Simulation summary

Calculations on the reaction O-Mn(C5H5)* + HCOOH → O-Mn(O2CH)* + CpH (co-reactant's ligand exchange; following O-H* + MnCp2 → O-Mn(C5H5)* + CpH; the grafted Mn is bonded to one O and one OH of the surface) on α-cristobalite SiO2(101) with 4.9 single silanols per nm² (1.63 nm² cell) with rev-vdW-DF2//r2SCAN+rVV10 (remark: r2SCAN+rVV10 missed its lab check on barriers; the reference surface isn't in its lowest form; the reference surface relaxed to a lower form; the surface rearranged as it relaxed) yield an activation barrier from the adsorbed state of 0.35 eV, an apparent activation energy (TS relative to the separated reactants) of -0.55 eV, an Eb,rev referenced to the adsorbed products of 0.51 eV and a ΔE‡_overall, largest rise from any state to a subsequent one, desorption step included of 0.61 eV.